Simulation summary

crystal; system; method; remark; result
the gas-phase reaction Ir(EtCp)(C2H4)2 + NH3 → Ir(NH2)(C2H4)2 + EtCpH; -; ωB97M-V//PBE0-D3(BJ) in PySCF; "not checked against measurements; the saddle lies below the separated products; the barrier from the reactants' complex may be much higher"; one-step enthalpic barrier at 298 K, measured from the isolated reactants 164.0 kJ mol⁻¹
gas-phase reaction HfI4 + Si(OOH)(OSiH3)3 → Hf(OOSi(OSiH3)3)I3 + HI; "second reactant: a molecular model of a hydroperoxide; surface modeled: silica"; r2SCAN-D4//ωB97X-D3(BJ); "not checked against measurements; another of the model's groups binds in the highest saddle, which may lie too low"; 298 K activation enthalpy for the singlet channel measured from the separated-reactant asymptote -27.8 kJ mol⁻¹
gas-phase reaction Zn(dmap)2 + H2O → Zn(OH)(dmap) + Hdmap; dmap: 1-dimethylamino-2-propoxo; CCSD(T)//PBE0-D3(BJ); "not checked against measurements; the saddle lies below the separated products; the reactants first form a complex; the barrier from the reactants' complex may be much higher"; one-step enthalpic barrier at 298 K, measured from the isolated reactants -32.8 kJ mol⁻¹
gas-phase reaction Rh(EtCp)(cod) + H2 → RhH(cod) + EtCpH; cod: 1,5-cyclooctadiene; ωB97M-V//PBE0-D3(BJ); "not checked against measurements; the saddle lies below the separated products; oxidative addition wasn't searched"; "one-step enthalpic barrier at 298 K, measured from the isolated reactants 167.1 kJ mol⁻¹; apparent Gibbs free energy barrier of the single step at 298 K and 1 bar, relative to infinitely separated reactants 200 kJ mol⁻¹; apparent Gibbs free energy barrier of the single step at 500 K and 1 bar, relative to infinitely separated reactants 224 kJ mol⁻¹; apparent Gibbs free energy barrier of the single step at 700 K and 1 bar, relative to infinitely separated reactants 249 kJ mol⁻¹"
gas-phase reaction Al(CH2CHCH2)Cl2 → AlHCl2 + CH2CCH2; -; CCSD(T)//PBE0-D3(BJ); "the same calculation in ωB97M-V missed its lab check on main-group barriers; a bond opens before this saddle, over an unknown barrier"; transition-state enthalpy relative to reactants at 298 K, one step 194.2 kJ mol⁻¹
the gas-phase oxidative addition MoCp(CO)(NO) + CH3CH2I → Mo(C2H5)CpI(CO)(NO); -; ωB97M-V//ωB97X-D3(BJ) (ωB97X-V for some structures); "this method missed its lab check on activation energies; backside and radical paths weren't searched"; 298 K activation enthalpy for the singlet channel measured from the separated-reactant asymptote 12.0 kJ mol⁻¹
gas-phase reaction Li(OtBu) → Li(OH) + Me2C=CH2; -; ωB97M(2)//PBE0-D3(BJ); not checked against measurements; HTS − H_reactants at 298 K, single step 247.0 kJ mol⁻¹
gas-phase reaction Sc(iBu)3 → ScH(iBu)2 + Me2C=CH2; -; ωB97M(2)//PBE0-D3(BJ); "not checked against measurements; the saddle lies below the separated products"; HTS − H_reactants at 298 K, single step 68.9 kJ mol⁻¹
the gas-phase reaction Al(CH3)ClF → AlF + CH3Cl; -; rev-vdW-DF2//PBE0-D3(BJ); "the same calculation in ωB97M-V missed its lab check on main-group barriers; a bond opens before this saddle, over an unknown barrier"; transition-state enthalpy relative to reactants at 298 K, one step 376.5 kJ mol⁻¹
gas-phase abstraction Rh(acac)3 + H → Rh(CH3C(O)CHC(CH2)O)(acac)2 + H2; acac: acetylacetonate; PBE0-D3(BJ)//ωB97X-D3(BJ); the same calculation in ωB97M-V missed its lab check on activation energies; activation enthalpy at 298 K relative to the separated reactants on the doublet surface 14.6 kJ mol⁻¹
gas-phase reaction Hf(N(CH3)2)4 + Si(NH2)4 → Hf(NHSi(NH2)3)(N(CH3)2)3 + HN(CH3)2; "second reactant: a molecular model of an amino group; surface modeled: silicon nitride"; PBE0-D3(BJ)//ωB97X-D3(BJ); "not checked against measurements; another of the model's groups binds in the highest saddle, which may lie too low"; 298 K activation enthalpy for the singlet channel measured from the separated-reactant asymptote -33.0 kJ mol⁻¹
the gas-phase oxidative addition Mo(CO)5 + CH3CH2I → Mo(C2H5)I(CO)5; -; PBE0-D3(BJ)//ωB97X-D3(BJ); "the same calculation in ωB97M-V missed its lab check on activation energies; backside and radical paths weren't searched"; 298 K activation enthalpy for the singlet channel measured from the separated-reactant asymptote 55.0 kJ mol⁻¹